First-principles data

DFT (r2SCAN) run on BeNa2SiO4 in P21/c finished: r2SCAN-BTE κl ∥ a at 300 K = 4.77 W/(m K), κph(300 K) parallel to b from the Peierls–Boltzmann equation at the r²SCAN level = 4.22 W/(m K), κph ∥ c (300 K, BTE, r2SCAN) = 4.04 W/(m K), thermal-conductivity-weighted median phonon mean free path at 300 K from r2SCAN BTE calculations = 25.5 nm, lattice contribution to the thermal conductivity at 300 K (directional average, single isotope per element, r2SCAN + BTE) = 4.35 W/(m K), 4ph scattering rate Γ_4ph normalised by the total rate for heat-carrying modes at 300 K (BTE with r2SCAN force constants) = 12.5 %
DFT (r2SCAN) run on cubic CdO2 in Pa-3 finished: r2SCAN-BTE κl ∥ a at 300 K = 9.78 W/(m K), κph(300 K) parallel to b from the Peierls–Boltzmann equation at the r²SCAN level = 9.78 W/(m K), κph ∥ c (300 K, BTE, r2SCAN) = 9.78 W/(m K), thermal-conductivity-weighted median phonon mean free path at 300 K from r2SCAN BTE calculations = 48.0 nm, lattice contribution to the thermal conductivity at 300 K (directional average, single isotope per element, r2SCAN + BTE) = 9.96 W/(m K), 4ph scattering rate Γ_4ph normalised by the total rate for heat-carrying modes at 300 K (BTE with r2SCAN force constants) = 7.0 %
DFT (r2SCAN) run on CuPt-type GaInP2 finished: r2SCAN-BTE κl ∥ a at 300 K = 45.95 W/(m K), κph(300 K) parallel to b from the Peierls–Boltzmann equation at the r²SCAN level = 45.95 W/(m K), κph ∥ c (300 K, BTE, r2SCAN) = 42.46 W/(m K), thermal-conductivity-weighted median phonon mean free path at 300 K from r2SCAN BTE calculations = 333.8 nm, lattice contribution to the thermal conductivity at 300 K (directional average, single isotope per element, r2SCAN + BTE) = 45.98 W/(m K), 4ph scattering rate Γ_4ph normalised by the total rate for heat-carrying modes at 300 K (BTE with r2SCAN force constants) = 20.0 %
DFT (r2SCAN) run on Cr2Ba3S6 in R-3c (remark: without scattering by spins) finished: r2SCAN-BTE κl ∥ a at 300 K = 1.77 W/(m K), κph(300 K) parallel to b from the Peierls–Boltzmann equation at the r²SCAN level = 1.77 W/(m K), κph ∥ c (300 K, BTE, r2SCAN) = 2.91 W/(m K), lattice contribution to the thermal conductivity at 300 K (directional average, single isotope per element, r2SCAN + BTE) = 2.16 W/(m K), highest principal lattice thermal conductivity (LTC) at 300 K from an r2SCAN phonon BTE calculation = 2.91 W/(m K)
DFT (r2SCAN) run on MgB2C2 in Pnnm finished: r2SCAN-BTE κl ∥ a at 300 K = 52.48 W/(m K), κph(300 K) parallel to b from the Peierls–Boltzmann equation at the r²SCAN level = 12.34 W/(m K), κph ∥ c (300 K, BTE, r2SCAN) = 82.01 W/(m K), thermal-conductivity-weighted median phonon mean free path at 300 K from r2SCAN BTE calculations = 21.6 nm, lattice contribution to the thermal conductivity at 300 K (directional average, single isotope per element, r2SCAN + BTE) = 56.29 W/(m K), 4ph scattering rate Γ_4ph normalised by the total rate for heat-carrying modes at 300 K (BTE with r2SCAN force constants) = 4.3 %
DFT (r2SCAN) run on HfNdSbO6 in P312 finished: r2SCAN-BTE κl ∥ a at 300 K = 7.69 W/(m K), κph(300 K) parallel to b from the Peierls–Boltzmann equation at the r²SCAN level = 7.69 W/(m K), κph ∥ c (300 K, BTE, r2SCAN) = 5.54 W/(m K), thermal-conductivity-weighted median phonon mean free path at 300 K from r2SCAN BTE calculations = 38.0 nm, lattice contribution to the thermal conductivity at 300 K (directional average, single isotope per element, r2SCAN + BTE) = 7.03 W/(m K), 4ph scattering rate Γ_4ph normalised by the total rate for heat-carrying modes at 300 K (BTE with r2SCAN force constants) = 4.0 %
DFT (r2SCAN) run on monoclinic Sr2SiO4 finished: r2SCAN-BTE κl ∥ a at 300 K = 1.65 W/(m K), κph(300 K) parallel to b from the Peierls–Boltzmann equation at the r²SCAN level = 2.36 W/(m K), κph ∥ c (300 K, BTE, r2SCAN) = 1.61 W/(m K), thermal-conductivity-weighted median phonon mean free path at 300 K from r2SCAN BTE calculations = 15.5 nm, lattice contribution to the thermal conductivity at 300 K (directional average, single isotope per element, r2SCAN + BTE) = 1.86 W/(m K), 4ph scattering rate Γ_4ph normalised by the total rate for heat-carrying modes at 300 K (BTE with r2SCAN force constants) = 11.3 %
DFT (r2SCAN) run on Ta4Ag2O11 in R-3c finished: r2SCAN-BTE κl ∥ a at 300 K = 1.32 W/(m K), κph(300 K) parallel to b from the Peierls–Boltzmann equation at the r²SCAN level = 1.32 W/(m K), κph ∥ c (300 K, BTE, r2SCAN) = 1.99 W/(m K), thermal-conductivity-weighted median phonon mean free path at 300 K from r2SCAN BTE calculations = 1.7 nm, lattice contribution to the thermal conductivity at 300 K (directional average, single isotope per element, r2SCAN + BTE) = 1.54 W/(m K), 4ph scattering rate Γ_4ph normalised by the total rate for heat-carrying modes at 300 K (BTE with r2SCAN force constants) = 23.1 %
r2SCAN+rVV10 run on ZrCu2Tl2Te4 in C222 finished: r2SCAN-BTE κl ∥ a at 300 K = 0.39 W/(m K), κph(300 K) parallel to b from the Peierls–Boltzmann equation at the r²SCAN level = 0.20 W/(m K), κph ∥ c (300 K, BTE, r2SCAN) = 0.35 W/(m K), thermal-conductivity-weighted median phonon mean free path at 300 K from r2SCAN BTE calculations = 2.3 nm, lattice contribution to the thermal conductivity at 300 K (directional average, single isotope per element, r2SCAN + BTE) = 0.32 W/(m K), 4ph scattering rate Γ_4ph normalised by the total rate for heat-carrying modes at 300 K (BTE with r2SCAN force constants) = 31.2 %
DFT (r2SCAN) run on InBiS2 in P21/m (remark: without scattering by electrons) finished: r2SCAN-BTE κl ∥ a at 300 K = 1.60 W/(m K), κph(300 K) parallel to b from the Peierls–Boltzmann equation at the r²SCAN level = 2.53 W/(m K), κph ∥ c (300 K, BTE, r2SCAN) = 1.72 W/(m K), lattice contribution to the thermal conductivity at 300 K (directional average, single isotope per element, r2SCAN + BTE) = 1.96 W/(m K), highest principal lattice thermal conductivity (LTC) at 300 K from an r2SCAN phonon BTE calculation = 2.53 W/(m K)
DFT (r2SCAN) run on Cu2TeSe3 in Cc finished: r2SCAN-BTE κl ∥ a at 300 K = 1.09 W/(m K), κph(300 K) parallel to b from the Peierls–Boltzmann equation at the r²SCAN level = 0.83 W/(m K), κph ∥ c (300 K, BTE, r2SCAN) = 0.92 W/(m K), thermal-conductivity-weighted median phonon mean free path at 300 K from r2SCAN BTE calculations = 27.5 nm, lattice contribution to the thermal conductivity at 300 K (directional average, single isotope per element, r2SCAN + BTE) = 0.92 W/(m K), 4ph scattering rate Γ_4ph normalised by the total rate for heat-carrying modes at 300 K (BTE with r2SCAN force constants) = 14.5 %
r2SCAN+rVV10 run on ZnHgMg2Se4 in I-42m finished: r2SCAN-BTE κl ∥ a at 300 K = 2.49 W/(m K), κph(300 K) parallel to b from the Peierls–Boltzmann equation at the r²SCAN level = 2.49 W/(m K), κph ∥ c (300 K, BTE, r2SCAN) = 2.04 W/(m K), thermal-conductivity-weighted median phonon mean free path at 300 K from r2SCAN BTE calculations = 30.8 nm, lattice contribution to the thermal conductivity at 300 K (directional average, single isotope per element, r2SCAN + BTE) = 2.39 W/(m K), 4ph scattering rate Γ_4ph normalised by the total rate for heat-carrying modes at 300 K (BTE with r2SCAN force constants) = 26.0 %